Calculated properties

Task: estimate the PBEsol result for the (110) surface of L10 NiFe in P4/mmm (7.0 Å film).
Answer: work function 4.72 eV

Task: estimate the PBE+D3(BJ) result for a substitutional S impurity at the F site (S$_\text{F}$) in rutile MgF$_{2}$ in P4$_{2}$/mnm (1 in every 16 substituted).
Answer: net spin moment of the cell 1 μB and largest spin moment on one atom 0.988 μB

Q: What does HSE06@PBE give for the ZrSSe (110) surface in Imma (5.3 Å thick)?
A: The calculated smallest direct gap is 2.350 eV.

In the lab, GaSb (ZnS type, F-43m) shows a band gap of 0.7 eV (298 K).
Q: What does PBE give for GaSb in P4/mmm?
A: The calculated band gap is 0.00 eV.

Q: What does WC give for a freestanding sheet of Hf$_{2}$ZrSe$_{6}$ in R$\bar{3}$ (number of layers: 2)?
A: The ionization energy is 5.46 eV.

Q: What does PBEsol give for the c-BN (110) surface (10.3 Å thick) (remark: doubtful: it includes the strain energy of another functional's geometry)?
A: The surface energy is 3.14 J/m2.

Q: What does revPBE+D3(BJ) give for the (111) surface of antifluorite Li2S in Fm-3m (13.2 Å film) (remark: doubtful: it includes the strain energy of another functional's geometry)?
A: The surface energy is 0.78 J/m2.

Task: estimate the PBEsol result for Nb$_{6}$BiSb in Pm$\bar{3}$.
Answer: density of states within about 0.4 eV of the Fermi level 0.681 states/eV per atom

Task: estimate the PBE result for MnP-type PdGe in Pnma.
Answer: density of states within about 0.4 eV of the Fermi level 0.278 states/eV per atom

Q: What does PBEsol give for CaMgO$_{4}$ in P2$_{1}$/c?
A: The energy of formation is -1.91 eV/atom.

Q: What does HSE06 give for the α-MgH$_{2}$ (001) surface (4.5 Å thick)?
A: The calculated smallest direct gap is 4.255 eV.

Task: estimate the PBE result for a (0001)-cut slab of Ag (thickness ≈ 7 Å) (remark: doubtful).
Answer: density of states within about 0.2 eV of the Fermi level 0.307 states/eV per atom

Task: estimate the PBEsol result for a substitutional B impurity at the C site (B$_\text{C}$) in Zr$_{2}$CN in R$\bar{3}$m (1 in every 8 substituted).
Answer: substitution energy 1.04 eV

Task: estimate the PBE result for the ZrTi$_{2}$N$_{3}$ (010) surface in Immm (4.4 Å thick).
Answer: density of states within about 0.2 eV of the Fermi level 0.544 states/eV per atom

Task: estimate the HSE06@PBE result for the Ga$_{3}$PAs$_{2}$ (100) surface in Imm2 (5.9 Å thick).
Answer: calculated band gap 0.85 eV

Q: What does PBE give for In$_{3}$Ga$_{2}$PAs$_{4}$ in R3m?
A: The bulk modulus is 54 GPa.

Task: estimate the PET-OMAD-S (machine-learned potential) result for Sn$_{3}$PbSe$_{4}$ in Pm$\bar{3}$m.
Answer: shear modulus (Hill average) 21.84 GPa, Young's modulus (Hill average) 56.97 GPa, energy of mixing from PbSe and SnSe in the Fm-3m structure 3.383 meV/atom, Poisson's ratio (Hill average) 0.304, longitudinal speed of sound in a polycrystal 3.380 km/s and transverse speed of sound in a polycrystal 1.793 km/s

Task: estimate the LDA result for the (11-20) surface of Hg2SeTe in P3m1 (6.6 Å film).
Answer: mean distance to the nearest neighbour 2.624 Å, distance between the film's outermost nuclei 4.923 Å and shortest distance between two atoms 2.564 Å

Task: estimate the PBEsol result for a substitutional In impurity at the Hf site (In$_\text{Hf}$) in a sheet of HfTiS$_{2}$Se$_{2}$ (25% In-doped).
Answer: work function 5.84 eV

Q: What does HSE06 give for GaScAl$_{2}$N$_{4}$ in Pm?
A: The calculated band gap is 4.16 eV.

Task: estimate the r2SCAN+D3(BJ) result for WMoSe$_{4}$ in Pmma.
Answer: mean electron mass 0.66 m_e

Q: What does PBE give for the Mo$_{3}$Al (010) surface in Immm (4.4 Å thick)?
A: The surface energy is 2.34 J/m2.

Q: What does PBE give for the beta-AlGaO$_{3}$ (100) surface (15.7 Å thick)?
A: The electron affinity is 4.22 eV.

Task: estimate the PBE result for the TiPt$_{8}$ (001) surface in I4/mmm (5.9 Å thick).
Answer: mean distance to the nearest neighbour 2.702 Å, distance between the film's outermost nuclei 3.945 Å and shortest distance between two atoms 2.657 Å

Q: What does r²SCAN give for neutral Mo on the Se site (Mo$_\text{Se}$) in 2H-MoSe$_{2}$ (supercell size: 24 atoms, chemical potential limit: Mo-rich) (remark: doubtful: it includes the strain energy of another functional's geometry)?
A: The defect formation energy is 3.64 eV.

Task: estimate the AM05 result for CsRbH$_{4}$P$_{2}$O$_{8}$ in Pm.
Answer: mean electron mass 0.48 m_e

Q: What does PBEsol give for the TaVO$_{5}$ (010) surface in P2$_{1}$/m (3.7 Å thick)?
A: The ionization energy is 6.90 eV.

Q: What does r²SCAN give for a neutral Zr interstitial in Zr2RuC in P63/mmc (32-atom cell, from the pure elements) (remark: doubtful: the cell's symmetry or starting geometry may have kept it from a lower structure)?
A: The defect formation energy is 3.00 eV.

Q: What does r²SCAN give for the (001) surface of Ti2WSi6 in C222 (19.4 Å film) (remark: doubtful: it includes the strain energy of another functional's geometry)?
A: The surface energy is 2.09 J/m2.

Q: What does PW91 give for NbNiSi in F$\bar{4}$3m (remark: doubtful)?
A: The density of states within about 0.4 eV of the Fermi level is 0.868 states/eV per atom.

Q: What does PW91 give for a substitutional Sb impurity at the P site (Sb$_\text{P}$) (site 2 of 4) in InGa$_{3}$P$_{4}$ in R3m (1 in every 16 substituted) (remark: doubtful: it includes the strain energy of another functional's geometry)?
A: The substitution energy is 0.82 eV.

Task: estimate the r²SCAN result for a substitutional C impurity at the N site (C$_\text{N}$) in HfZrN$_{2}$ in P$\bar{6}$m2 (5.56% C-doped).
Answer: density of states within about 0.4 eV of the Fermi level 0.243 states/eV per atom